Computed values

Calculations on a two-dimensional structure of rhombohedral HITeZr (space group R3m) (2 layers thick) with HSE06+D3(BJ) yield a calculated band gap of 1.11 eV.
With HSE06, we obtain for a (11-20)-oriented surface of trigonal Br6NaRb2Rh (space group P-3m1) (slab thickness = 11.0 Å) an ionization potential of 6.84 eV.
Calculations on cubic Fe5Hf (space group F-43m) with r2SCAN yield a density of states within about 0.4 eV of the Fermi level of 0.396 states/eV per atom, a spin polarisation near the Fermi level of -19.29 % and a largest spin moment on one atom of 3.038 μB.
With LDA, we obtain for monoclinic S4SeTeW3 (space group Cm) (remark: doubtful: it includes the strain energy of another functional's geometry) an energy of mixing from W3S5Te and W3Se5Te in the Cm structure of -2.505 meV/atom.
With PBEsol, we obtain for a Ga_Al center (next to 4 Rh and 4 Ru) in orthorhombic Al6CoRh3Ru2 (space group Fmmm) (1/12 substitution) (remark: doubtful) a density of states within about 0.4 eV of the Fermi level of 0.294 states/eV per atom.
Calculations on the (110) surface of CrAl (space group Imma) (3.7 Å film) with HSE06 yield a calculated band gap of 0.00 eV.
Calculations on a (11-20)-oriented surface of rhombohedral HgI2Mg (space group R-3m) (slab thickness = 6.1 Å) with r2SCAN yield a calculated band gap of 3.39 eV.
With HSE06, we obtain for a (001)-oriented surface of monoclinic Au3SbSn2 (space group C2/c) (slab thickness = 9.5 Å) (remark: doubtful) a density of states within about 0.2 eV of the Fermi level of 0.315 states/eV per atom.
Calculations on a Vac_Ag× center in monoclinic AgF4Rh (space group C2/c) (24-atom simulation cell) with r2SCAN yield a net spin moment of the cell of 1 μB and a largest spin moment on one atom of 0.183 μB.
Calculations on a (100)-oriented surface of tetragonal CuNi2Zr (space group I4/mmm) (slab thickness = 5.7 Å) with r2SCAN+rVV10 yield a density of states within about 0.2 eV of the Fermi level of 0.920 states/eV per atom.
Calculations on tetragonal HgMgTe4Zn2 (space group I-4) with PBEsol yield a shear modulus (Hill average) of 17.32 GPa, a Young's modulus (Hill average) of 45.95 GPa, an elastic constant C11 of 59.37 GPa, an elastic constant C12 of 37.34 GPa, an elastic constant C13 of 36.71 GPa and an elastic constant C33 of 57.11 GPa.
Calculations on a Ti_Zr center in rhombohedral N2YZr (space group R-3m) (1/7 substitution) with BEEF-vdW yield a density of states within about 0.4 eV of the Fermi level of 0.255 states/eV per atom.
Calculations on a Cl_Se center (next to 3 Cu and 1 Ge) in orthorhombic Cu2GeSe3 (space group Imm2) (1/15 substitution) with HSE06 (remark: doubtful: it includes the strain energy of another functional's geometry) yield a substitution energy of 0.51 eV.
With vdW-DF3-opt2, we obtain for Zr5Te4 (space group I4/m) a density of states within about 0.4 eV of the Fermi level of 0.693 states/eV per atom.
With HSE06, we obtain for an In_Ge center in rhombohedral GeTe (1/27 substitution) (remark: doubtful) a substitution energy of -0.31 eV.
With HSE06, we obtain for a sheet of CrSeI (space group Pmmn) (2 layers) an electron affinity of 5.06 eV.
With r2SCAN-L, we obtain for a Vac_S× center (site 4 of 5) in rhombohedral Cd3Mg2S5 (space group R3m) (30-atom simulation cell, with respect to the elemental phases) (remark: doubtful: it includes the strain energy of another functional's geometry) a formation energy of 3.14 eV.
With HSE06, we obtain for a Vac_N× center (site 2 of 2) in monoclinic N6ScY2Zr3 (space group C2/m) (36-atom simulation cell, with respect to the elemental phases) (remark: doubtful: it includes the strain energy of another functional's geometry) a formation energy of 3.77 eV.
With HSE06+D3, we obtain for a two-dimensional structure of tetragonal I2O2Sr2Zn (space group I4/mmm) (3 layers thick) a calculated band gap of 3.09 eV.
With r2SCAN, we obtain for an O_Se center in cubic PdSe2 (1/16 substitution) a lattice constant a of 6.195 Å, a mean distance from the doped site to its 4 nearest neighbours of 2.525 Å and a change in volume per atom of -2.004 %.
Calculations on tetragonal N3Sc2Y (space group P4/nmm) with r2SCAN yield a hole mass (harmonic mean over directions) of 0.361 m_e.
With r2SCAN, we obtain for a Zr_Mg center in AlB2-type B2Mg (Zr doping level: 4.17%) a density of states within about 0.4 eV of the Fermi level of 0.202 states/eV per atom.
Calculations on cubic KO6RbU2 (space group Fm-3m) with LDA+U+SOC (remark: doubtful) yield a hole mass (harmonic mean over directions) of 0.679 m_e.
With WC, we obtain for a Vac_Nb× center in rhombohedral AuCNb2 (space group R-3m) (28-atom simulation cell) a density of states within about 0.4 eV of the Fermi level of 0.527 states/eV per atom.
With r2SCAN, we obtain for the (11-20) surface of Cr2AlC (space group R-3m) (4.2 Å film) a surface energy of 2.19 J/m².
With r2SCAN, we obtain for RhNiAl2 (space group P4/mmm) a density of states within about 0.4 eV of the Fermi level of 0.444 states/eV per atom.
Calculations on rhombohedral OV (space group R-3m) with r2SCAN yield a calculated band gap of 0.00 eV.
Calculations on a neutral Ag vacancy (next to 12 Ag) in CrAg7 (space group Fm-3m) (32-atom cell) with PBEsol+DMFT yield a largest lasting moment of a d shell in the paramagnet of 4.631 μB and a largest instantaneous moment of a d shell of 4.673 μB.
With PBEsol, we obtain for a Ni_Al center (site 3 of 6) in trigonal Al6Cu3Mn (space group P3m1) (1/24 substitution) a lattice constant a of 4.067 Å, a lattice constant c of 10.01 Å, a mean distance from the doped site to its 11 nearest neighbours of 2.623 Å and a change in volume per atom of -0.986 %.
With SevenNet-l3i5 (machine-learned potential), we obtain for a Vac_Zn× center (site 3 of 4) in monoclinic MgO8Zn7 (space group C2) (32-atom simulation cell, with respect to the elemental phases) a formation energy of 5.25 eV.
Calculations on a two-dimensional structure of trigonal AlGaSSe (space group P3m1) (1 layer thick) with PBEsol+D3 yield a calculated smallest direct gap of 2.456 eV.
With r2SCAN, we obtain for a (001)-oriented surface of tetragonal Mo2O6V (space group P4_2/mnm) (slab thickness = 8.3 Å) (remark: doubtful: the cell's symmetry or starting geometry may have kept it from a lower structure) a work function of 4.43 eV.